Task: estimate the HSE12s result for the (100) surface plane of Au2Pd8Te (C2/m) (film thickness 20.6 Å).
Answer: theoretical band gap 0.00 eV

Task: estimate the rMS-RPBEl result for the (0001) surface plane of Rh (rhodium metal) (R-3m) (film thickness 19.6 Å) (remark: doubtful: it includes the strain energy of another functional's geometry).
Answer: surface energy 2.04 J/m2

Task: estimate the GGA-PBEsol result for Rh4Sc5La (P4/mmm) (remark: doubtful).
Answer: density of states within about 0.2 eV of the Fermi level 0.618 states/eV per atom

Task: estimate the HSE result for the (010) surface plane of InCuSTe (Cc) (film thickness 4.1 Å).
Answer: surface energy 0.28 J/m2

Task: estimate the r²SCAN+D3(BJ)-ATM+SOC result for a two-dimensional crystal of IrPS3Se (C2/m) (layer number N = 1) (remark: doubtful: it includes the strain energy of another functional's geometry).
Answer: formation energy -0.36 eV/atom

Task: estimate the rev-vdW-DF2 result for the neutral V_{Zn} defect (site 2 of 7) in Zn7HgSeTe7 (Pm) (32-atom cell, chemical potentials of the pure elements) (remark: doubtful: it includes the strain energy of another functional's geometry).
Answer: formation energy 1.92 eV

Task: estimate the HSE result for the (001) surface plane of Ga2Zn3Ag2 (C2/m) (film thickness 13.0 Å).
Answer: density of states within about 0.2 eV of the Fermi level 0.213 states/eV per atom

Q: What does r²SCAN+SOC give for the (11-20) surface plane of BiAgBa (P-6m2) (film thickness 12.2 Å) (remark: doubtful: it includes the strain energy of another functional's geometry)?
A: The surface energy is 0.64 J/m2.